Computed values

scalar-relativistic MP2 run on pair of neutral In and Tl atoms in vacuum, lowest state found, E(AB) − E(A) − E(B) (remark: not checked against measurements; lacks spin-orbit coupling, which matters here) finished: interaction energy (1.2 Å apart) = 144.7 eV, interaction energy (1.3 Å apart) = 93.65 eV, interaction energy (1.4 Å apart) = 60.45 eV, interaction energy (1.5 Å apart) = 39.03 eV, interaction energy (1.6 Å apart) = 25.14 eV, interaction energy (1.8 Å apart) = 10.14 eV